Simulation summary

crystal	symmetry	case	theory	remark	energy relative to the R-3 order [meV/atom]
ZnSnCl6	P3	-	vdW-DF-C09	doubtful: it includes the strain energy of another functional's geometry	42.70
CdSnBr6	P3, no. 143	-	DFT-HSE06	doubtful: it includes the strain energy of another functional's geometry	18.75
AuAgF6	P-3, no. 147	-	DFT-HSE06	doubtful: it includes the strain energy of another functional's geometry	111.1
CdLa2MnO6	R3, no. 146	R3 configuration, 57% heteroatomic pairs	r2SCAN+rVV10	doubtful: it includes the strain energy of another functional's geometry	73.26
CuSbF6	P-3m1	-	vdW-DF2	doubtful: it includes the strain energy of another functional's geometry	85.86
PdRuF6	P3	-	optPBE-vdW	doubtful: it includes the strain energy of another functional's geometry	11.96
MgTiCl6	P-3, no. 147	-	MS2	doubtful: it includes the strain energy of another functional's geometry	-23.48
CdIn2SiO6	R3, no. 146	R3 configuration, 38% heteroatomic pairs	SevenNet-0 (machine-learned potential)	-	13.02
GeIrF6	P-3, no. 147	-	SevenNet-0 (machine-learned potential)	doubtful: the cells may differ in a second way, such as a distortion that only some of them made, so their differences needn't come from the stated change	15.34